Computed values

With B3LYP-D4/C-PCM, we obtain for the second transition state in the aqueous cleavage of the Al-O bond of AlCl2(H2O)-OAl(OH)2(H2O) (a cluster model of Al2O3) by HF (3 further explicit waters, etchant at 1 mol/L, a path on which the metal first binds the new group; at this point: Al-O breaks) a Al-O distance (bond to the leaving group) of 2.889 Å and a magnitude of the imaginary frequency of 52 cm-1. With B3LYP-D4/C-PCM, we obtain for the second transition state in the aqueous cleavage of the Al-O bond of AlCl2(H2O)-OAl(OH)2(H2O) (a cluster model of Al2O3) by HCl (3 further explicit waters, etchant at 1 mol/L, its parts already together, a path on which the metal first binds the new group; at this point: Al-O breaks) a Al-O distance (bond to the leaving group) of 3.024 Å and a magnitude of the imaginary frequency of 67 cm-1.